formula	space group	case	functional	remark	result
gas-phase reaction Ta(iPr)F4 → TaHF4 + propene	-	-	PBE0-D3(BJ)	not checked against measurements	298 K reaction enthalpy 137.0 kJ mol⁻¹; ΔS(298 K, 1 bar) for the reaction 156 J/(mol K)
InGaZnO4	P2/m	nearest-neighbor O_i–H_i pair, Ga and Zn ordered in rows, charge +1, C1 symmetry, local vibrational mode: the 2nd highest of 4, a bend or wag of H across its bond to O	PBEsol at r2SCAN's lattice	-	vibrational frequency in the harmonic approximation 1046 1/cm